First-principles data

Within r2SCAN meta-GGA, a free-standing 0.99 nm diameter [10-10] nanowire of NTa (P-6m2, No. 187) (36 atoms per repeat, as Ta18N18) is found to have a bond deficit of the ideal cut normalised to the bulk bond count (r_cut = 2.67 Å) of 24 % and a fraction of atoms with CN < CN_bulk in the ideal bulk-truncated structure of 61 %.

A free-standing 1.01 nm diameter [100] nanowire of Pt (Fm-3m) (21 atoms per repeat) was studied in DFT (PBEsol), where its bond deficit of the ideal cut normalised to the bulk bond count (r_cut = 3.32 Å) equals 27 % and its fraction of atoms with CN < CN_bulk in the ideal bulk-truncated structure equals 76 %.